First-principles data

When the (Mn_Ga + Va_Ga) complex in GaN (charge 0, spin 5/2, about Cs symmetry, nucleus: Ga with 4 N at 1.95 Å, 3.19 Å from the atom with the most spin, mean of 2 alike) is calculated with HSE06 hybrid DFT (remark: may be spin-contaminated; the isotropic part lacks core polarization), the principal value of A(⁶⁹Ga) closest to zero is 7.88 MHz, the gallium-69 hyperfine parameter along the principal axis of second-strongest coupling is 8.45 MHz and the gallium-69 hyperfine parameter along the principal axis of strongest coupling is 10.0 MHz.
We ran HSE06 hybrid DFT on the point defect Re_Ga in beta-Ga2O3 in C2/m (charge +2, spin 1, on the Ga site with 6 O at a mean 2.00 Å, about C1 symmetry, nucleus: Ga with 6 O at 1.90 to 2.12 Å, 3.13 Å from the atom with the most spin) (remark: the isotropic part lacks core polarization) and found that its principal value of A(⁶⁹Ga) closest to zero is 63.1 MHz, its gallium-69 hyperfine parameter along the principal axis of second-strongest coupling is 63.2 MHz and its gallium-69 hyperfine parameter along the principal axis of strongest coupling is 69.8 MHz.
We ran HSE06 hybrid DFT on the point defect Sb_Ga in GaP (charge -1, spin 1/2, about C3v symmetry, nucleus: Ga with 4 P at 2.35 to 2.37 Å, 3.29 Å from the atom with the most spin, mean of 3 alike) (remark: the isotropic part lacks core polarization) and found that its principal value of A(⁶⁹Ga) closest to zero is -20.5 MHz, its gallium-69 hyperfine parameter along the principal axis of second-strongest coupling is -25.5 MHz and its gallium-69 hyperfine parameter along the principal axis of strongest coupling is -27.3 MHz.